| Formula | Space group | Case | Functional | Remark | Result |
|---|---|---|---|---|---|
| MgSnSi2O7 | C2 | - | LDA | doubtful | hole effective mass mh* harmonically averaged over directions 2.494 mₑ |
| LaScSi2O7 | C2 | - | PBE | doubtful | hole effective mass mh* harmonically averaged over directions 2.027 mₑ |
| ordered In0.25Sc0.75N | P-6m2 | [11-20]–[0001] shear strain: +1.5% | r2SCAN+D3(BJ) | - | hole effective mass mh* harmonically averaged over directions 0.340 mₑ; energy relative to the unstrained structure 1.158 meV atom⁻¹; shear component of the stress tensor 1.818 GPa |
| Pb2AlTaO6 | P4/mmm | - | r²SCAN | - | hole effective mass mh* harmonically averaged over directions 0.502 mₑ |
| BaMgSeTe | R3m | - | GLLB-SC | - | hole effective mass mh* harmonically averaged over directions 0.498 mₑ |
| TaNbO5 | Pm | +2% uniaxial strain along [001] | optB88-vdW | doubtful | hole effective mass mh* harmonically averaged over directions 2.206 mₑ |
| ordered ZrS1.5Se0.5 | - | freestanding sheet, under an in-plane biaxial strain of -0.8% | PBEsol | - | hole effective mass mh* harmonically averaged over directions 0.399 mₑ; energy relative to the unstrained structure 1.793 meV atom⁻¹; average in-plane stress (tensile positive) -0.935 N/m |
| WMoSe3Te | P3m1 | under uniaxial strain of -2.25% in the [11-20] direction, other dimensions fixed | rev-vdW-DF2 | - | hole effective mass mh* harmonically averaged over directions 1.310 mₑ; energy relative to the unstrained structure 6.415 meV atom⁻¹; stress along the uniaxial loading direction (positive for tension) -4.224 GPa |
| In2GaAlN4 | P3m1 | biaxial ε∥ = +0.5%, (0001) plane | MS2 | - | hole effective mass mh* harmonically averaged over directions 0.282 mₑ |
| Sc3GaAl2N6 | Amm2 | biaxial ε∥ = +2.4%, (100) plane | r²SCAN | - | hole effective mass mh* harmonically averaged over directions 0.429 mₑ; energy relative to the unstrained structure 13.90 meV atom⁻¹; mean in-plane stress σ∥ (positive = tensile) 7.554 GPa |
| AgCrSSe | R3m | - | SCAN | - | hole effective mass mh* harmonically averaged over directions 0.530 mₑ; highest spin moment of any atom 3.030 μB |
| Sc3Y2Al3N8 | Cm | - | r²SCAN | - | hole effective mass mh* harmonically averaged over directions 1.025 mₑ |
| Ta2NbVO10 | Pm | - | PBE | - | hole effective mass mh* harmonically averaged over directions 2.467 mₑ |
| Ca4SbBiO | I4mm | - | PBE | - | hole effective mass mh* harmonically averaged over directions 0.225 mₑ; arithmetic mean of the Voigt and Reuss shear moduli 29.39 GPa; aggregate Young's modulus Y (VRH) 71.68 GPa; C11 94.10 GPa; C12 24.87 GPa |
| AlInO3 | R3c | - | revTPSS | doubtful | hole effective mass mh* harmonically averaged over directions 2.762 mₑ |
| YNbO4 | P21 | -3% biaxial strain in the (001) plane | PBEsol | - | hole effective mass mh* harmonically averaged over directions 1.696 mₑ; energy relative to the unstrained structure 23.00 meV atom⁻¹; mean in-plane stress σ∥ (positive = tensile) -10.31 GPa |
| ordered Sn0.75Si0.25O2 | P2 | - | PBE | doubtful | hole effective mass mh* harmonically averaged over directions 2.401 mₑ |
| Li2TaNbO6 | R3 | -1% uniaxial deformation along [0001] | optB88-vdW | - | hole effective mass mh* harmonically averaged over directions 2.215 mₑ; energy relative to the unstrained structure 0.680 meV atom⁻¹; stress along the uniaxial loading direction (positive for tension) -1.997 GPa |
| ordered Sc0.6Al0.4N | R-3m | [1-100]–[0001] shear strain: +3% | PBEsol | - | hole effective mass mh* harmonically averaged over directions 0.443 mₑ; energy relative to the unstrained structure 4.122 meV atom⁻¹; shear component of the stress tensor 4.393 GPa |
| t-zirconium dioxide | - | - | LDA | doubtful | hole effective mass mh* harmonically averaged over directions 1.583 mₑ |
| KLaZr2O6 | I-42m | ε_biax = +4.5% in the (100) plane, all other strains zero | PBE | - | hole effective mass mh* harmonically averaged over directions 1.454 mₑ |
| Na3LiZn2S4 | Imm2 | - | LDA | doubtful | hole effective mass mh* harmonically averaged over directions 1.087 mₑ |
| CuScW2O8 | P2 | - | LAK | doubtful | hole effective mass mh* harmonically averaged over directions 2.236 mₑ |
| ordered Ga1.5Al0.5O3 | R3 | ε_biax = +1.6% in the (0001) plane, all other strains zero | PBEsol | - | hole effective mass mh* harmonically averaged over directions 1.593 mₑ; energy relative to the unstrained structure 8.306 meV atom⁻¹; mean in-plane stress σ∥ (positive = tensile) 8.545 GPa |
| Mg3Cd2ZnSe6 | P1 | P1 order with 60% unlike pairs | GLLB-SC | - | hole effective mass mh* harmonically averaged over directions 0.471 mₑ |
| ScBi2FeO6 | R3 | biaxial ε∥ = +2%, (0001) plane | PBE+U | doubtful | hole effective mass mh* harmonically averaged over directions 1.645 mₑ |
| AlB3N4 | Imm2 | P = 3 GPa | GLLB-SC | doubtful | hole effective mass mh* harmonically averaged over directions 1.203 mₑ |
| Mg2ZnHgSTe3 | Pmm2 | +1% biaxial strain in the (001) plane | r²SCAN | - | hole effective mass mh* harmonically averaged over directions 0.570 mₑ; energy relative to the unstrained structure 0.879 meV atom⁻¹; mean in-plane stress σ∥ (positive = tensile) 0.465 GPa |
| Zn4SnGeSi2N8 | P1 | - | PBE+D3 | - | hole effective mass mh* harmonically averaged over directions 0.679 mₑ |
| Sr2H3I | P-3m1 | - | PBE | - | hole effective mass mh* harmonically averaged over directions 0.333 mₑ |
| tin(II) telluride (SnTe) | - | freestanding sheet | optB86b-vdW | doubtful | hole effective mass mh* harmonically averaged over directions 0.057 mₑ |
| MgBi2TiO6 | R3 | biaxial ε∥ = +0.8%, (0001) plane | LDA | doubtful | hole effective mass mh* harmonically averaged over directions 1.453 mₑ |